Formula	Symmetry	Functional	Volume [Å³/atom]
S5 Te1 Zr3	R3	HSE06+D3	25